Computed values

TaWMoP3 in Cm by PBEsol+SOC → D(E) averaged from about 0.2 eV below to about 0.2 eV above EF 0.500 states/eV per atom